| Crystal | Case | Functional | Remark | Total energy minus the combined energy of 0.5 BaTiO3 and 0.5 CaTiO3, each in the perovskite structure [meV per formula unit] |
|---|---|---|---|---|
| (001) superlattice composed of the perovskites BaTiO3 and CaTiO3 | 1 and 1 cation planes in turn, stress-free | r2SCAN+rVV10 | not checked against measurements | 165.8 |